First-principles data

PET-OMAD-S (machine-learned potential) run on ScTiCu [P4/nmm] finished: cell volume per atom = 16.8 A^3/atom